Calculated properties

Ir4Mg (I4/m, No. 87) | DFT-r2SCAN | plasma energy 3.25 eV | RMS Fermi velocity 3.24 ×10⁵ m/s | interconnect figure of merit ρλ 16.6 ×10⁻¹⁶ Ω m² | ħω_p,min 2.95 eV | plasma frequency along the direction where it is highest 3.78 eV | ρ0λ along the best axis 12.4 ×10⁻¹⁶ Ω m²
AuCu4Pd15 (P4/mmm, No. 123) | DFT-r2SCAN | plasma energy 5.63 eV | RMS Fermi velocity 3.91 ×10⁵ m/s | interconnect figure of merit ρλ 7.61 ×10⁻¹⁶ Ω m² | ħω_p,min 5.43 eV | plasma frequency along the direction where it is highest 5.72 eV | ρ0λ along the best axis 7.38 ×10⁻¹⁶ Ω m²
AuCa3In3Si2 (P-62m, No. 189) | DFT-r2SCAN | plasma energy 2.65 eV | RMS Fermi velocity 6.45 ×10⁵ m/s | interconnect figure of merit ρλ 46.0 ×10⁻¹⁶ Ω m² | ħω_p,min 2.57 eV | plasma frequency along the direction where it is highest 2.69 eV | ρ0λ along the best axis 45.0 ×10⁻¹⁶ Ω m²
LaRh2Al3 (Cmcm) | DFT-r2SCAN | plasma energy 3.74 eV | RMS Fermi velocity 4.69 ×10⁵ m/s | interconnect figure of merit ρλ 17.3 ×10⁻¹⁶ Ω m² | ħω_p,min 3.59 eV | plasma frequency along the direction where it is highest 3.99 eV | ρ0λ along the best axis 15.6 ×10⁻¹⁶ Ω m²
Ga4RuSr (Pmma, No. 51) | DFT-r2SCAN | plasma energy 3.87 eV | RMS Fermi velocity 4.94 ×10⁵ m/s | interconnect figure of merit ρλ 17.7 ×10⁻¹⁶ Ω m² | ħω_p,min 2.40 eV | plasma frequency along the direction where it is highest 5.16 eV | ρ0λ along the best axis 10.6 ×10⁻¹⁶ Ω m²
Al11Re4 (P-1, No. 2) | DFT-r2SCAN | plasma energy 1.70 eV | RMS Fermi velocity 2.45 ×10⁵ m/s | interconnect figure of merit ρλ 44.7 ×10⁻¹⁶ Ω m² | ħω_p,min 1.23 eV | plasma frequency along the direction where it is highest 1.92 eV | ρ0λ along the best axis 36.3 ×10⁻¹⁶ Ω m²
AlNi5Te2 (I4/mmm, No. 139) | r²SCAN+rVV10 | plasma energy 3.02 eV | RMS Fermi velocity 3.99 ×10⁵ m/s | interconnect figure of merit ρλ 22.9 ×10⁻¹⁶ Ω m² | ħω_p,min 1.50 eV | plasma frequency along the direction where it is highest 3.54 eV | ρ0λ along the best axis 16.4 ×10⁻¹⁶ Ω m²
Au4BaBi2 (I4/mmm, No. 139) | r²SCAN+rVV10 | plasma energy 5.44 eV | RMS Fermi velocity 8.69 ×10⁵ m/s | interconnect figure of merit ρλ 15.3 ×10⁻¹⁶ Ω m² | ħω_p,min 5.33 eV | plasma frequency along the direction where it is highest 5.49 eV | ρ0λ along the best axis 15.2 ×10⁻¹⁶ Ω m²